Simulation summary

According to r²SCAN molecular dynamics, one impact of a neutral 25 eV Kr atom on HfO2(-111) (monoclinic, clean surface) (θ = 0°, aim point 0.1 Å from the topmost Hf atom, impact parameters 1.69 Å to O at the top and 0.10 Å to Hf at 0.9 Å below the top, T = 0 K, at peak force on the projectile) (remark: the total energy wasn't well conserved; one trajectory, not a mean) has an instantaneous projectile kinetic energy of 3.04 eV.
At the r²SCAN + harmonic transition-state theory level, nitrogen diffusing interstitially in cubic titanium(IV) carbide in Fm-3m, cubic (at the energy minimum N displaces one C atom and sits on its lattice site) (remark: not checked against measurements; the lowest interstitial has a host atom off its site, which may take a high barrier to reach; in the undisturbed crystal it would dissolve less, bind to vacancies much more strongly and perhaps move faster; most of the impurity would be trapped at vacancies, so a measured diffusivity would be lower) shows a log10 diffusivity (m²/s, T = 100 °C) of -48.6, a log10 diffusivity (m²/s, T = 400 °C) of -30.3, a log10 diffusivity (m²/s, T = 800 °C) of -21.9, an activation energy for diffusion from the Arrhenius slope at 400 °C of 3.03 eV and a log₁₀[D₀/(m² s⁻¹)] at 400 °C of -7.6.
According to DD-PBE0 on HSE06 geometries, a scandium–carbon defect pair (Sc_Hf–C_O) in hafnium zirconate in Pc, monoclinic (polar orthorhombic phase, Hf and Zr in alternate (001) planes, charge +2, spin 1/2, on the O site with 1 Hf and 2 Zr at a mean 2.11 Å, about C1 symmetry, nucleus: Sc with 6 O at 2.04 to 2.17 Å and 1 C at 2.26 Å, part of the defect, 2.26 Å from the atom with the most spin) has a N↑ − N↓ in the atom's Voronoi cell of 0.082 electrons.
At the rev-vdW-DF2 level, AlH2Cp adsorbed on Al-terminated D023-ZrAl3(110) (remark: this method missed its lab check on binding energies) shows a ΔG of adsorption at 200 °C and a pressure of 10 Pa, harmonic adsorbate model of -1.08 eV, a ΔG of adsorption at 300 °C and a pressure of 10 Pa, harmonic adsorbate model of -0.80 eV and a ΔG of adsorption at 400 °C and a pressure of 10 Pa, harmonic adsorbate model of -0.52 eV.
At the GGA-PBEsol level, the band of the O-H stretch of weakly hydrogen-bonded OH bonded to Al (one mode per cell) at the reacting site after the step O-H* + HfCl4 → O-HfCl3* + HCl on hydroxylated α-Al2O3(1-102), with 4.1 terminal OH and 4.1 bridging OH per nm² (1.2 nm² cell) (remark: such values missed their lab check in r2SCAN+rVV10; the product may have lower forms) shows a harmonic vibrational frequency of 3685 cm^-1.
At the RPBE//r²SCAN+rVV10 level, Ge(111) bearing one H per top Ge atom, following adsorption of 4.8 H per nm² (1.25 nm² supercell) (remark: a rebuilt layer, which a real surface needn't reach; r2SCAN+rVV10 missed its lab check on level shifts) shows a surface-modification-induced change in vacuum level relative to the electrostatic potential at the slab center of 0.05 eV.
At the PBEsol ΔSCF on r²SCAN+rVV10 geometries level, a Co atom (bonded to H and 4 C, and to 3 Mo of the surface) of intact adsorbed dicobalt hexacarbonyl tert-butylacetylene on bare (110)-oriented molybdenum surface (coverage = 0.65/nm2) (remark: not checked against measurements; partly dissociated, with a bond stretched by over 18%; less sure for a transition metal in a compound) shows a core-level Co 2p3/2 binding-energy shift (relative to Co bonded to 5 C and Co in gaseous CCTBA, after adding the adsorbate-free surface's work function) of -2.78 eV.
At the RPBE//rev-vdW-DF2 level, Si2H6* → SiH3SiH2* + H* on Ir(211) precovered with 12.8 F/nm² (supercell area of 1.09 nm²) (remark: the layer rearranges into a higher form than its reference, and a lower one may exist; the barrier may be too low, as DFT didn't follow the whole path; an earlier saddle may be higher) shows a transition-state energy referenced to the vapor-phase reactant of 0.81 eV.
At the r²SCAN ΔSCF on r²SCAN+rVV10 geometries level, a C atom (bonded to 3 H and N; one of 2 alike) of intact adsorbed HNMe2 on bare (0001)-oriented cobalt surface (coverage = 1.19/nm2) (remark: not checked against measurements) shows a core-level C 1s binding-energy shift (relative to C bonded to 3 H and N in gaseous HNMe2, after adding the adsorbate-free surface's work function) of -0.72 eV, an initial-state part of the C 1s shift (relative to C bonded to 3 H and N in gaseous HNMe2, after adding the adsorbate-free surface's work function) of 1.69 eV and a final-state (screening) part of the C 1s shift (relative to C bonded to 3 H and N in gaseous HNMe2, after adding the adsorbate-free surface's work function) of -2.41 eV.
According to r²SCAN+rVV10, a gain peak (mostly the antisymmetric C-H stretch of CH3 bonded to N) in the infrared difference spectrum (after less before, reacting groups only, field normal to the surface, 20 cm-1 line width) of the step SiMe3(NMe2) → SiMe3* + NMe2* on W(110)-(2×1)-O surface, 0.5 ML O in threefold hollows (1.1 nm² surface cell) (remark: such values missed their lab check in r2SCAN+rVV10; the product may have lower forms) has a harmonic vibrational frequency of 3079 cm^-1.
According to r²SCAN+rVV10 on rev-vdW-DF2 geometries, an ordered monolayer of the aminosilane C10H17NSi (O-H* + R-SiMe2(NMe2) → O-SiMe2R* + HNMe2, R = phenyl) on α-quartz SiO2(10-10) with 7.6 vicinal silanols per nm² (2.55 × 10¹⁴ molecules/cm², 2 per cell) (remark: this kind of calculation missed its lab check; such changes were mostly too negative) has a ΔΦ (vacuum level shift, no band bending) of -1.14 eV.
At the RPBE on rescaled r²SCAN geometries level, an additional Br atom in a-Ti37Al27C36 (in one cell, at the highest saddle of the easiest endless path, with nearby atoms Ti 2.43, Al 2.45, Al 2.52, Ti 2.77 Å away, without zero-point energy) (remark: not checked against measurements; the chain of hops may not join up in DFT; for H in metallic glasses such barriers are mostly above the measured ones; a learned potential made the glass) shows a per-atom activation energy of the permeation coefficient with Br2 gas as the reference state of 3.34 eV.